Calculations on Cl substituting for Te (3-fold site) in Mo3Te4 [R-3] (1 in 16) with HSE06 (remark: doubtful: it includes the strain energy of another functional's geometry) yield a substitution energy E_sub of -0.93 eV.